Computed values

According to r2SCAN, an O atom (bonded to 1 In, 1 Ga and 1 Zn at 1.80 to 2.02 Å) in amorphous InGaZnO4 of low density (4.75 g/cm³) (defect-free, quenched sample 5) (remark: such values missed their lab check; a learned potential made the glass) has a quadrupole coupling C_Q of ¹⁷O of 4.60 MHz and a field-gradient asymmetry η of 0.63.